First-principles data

## reaction between adsorbed cyclo[C(C(CH)(CH2))CCHC(CH2)CHCH] and adsorbed O that yields adsorbed cyclo[C(C(C)(CH2))CCHC(CH2)CHCH] and OH on Ru(10-15)
harmonic transition-state theory on rev-vdW-DF2 results
remark: this method missed its lab check on barriers
log10 of the forward rate constant in s⁻¹ (200 °C, per site at unit coverages): -2.3
log10 of the forward rate constant in s⁻¹ (300 °C, per site at unit coverages): 0.4
log10 of the forward rate constant in s⁻¹ (400 °C, per site at unit coverages): 2.3
log10 of the backward rate constant in s⁻¹ (300 °C, per site at unit coverages): 1.4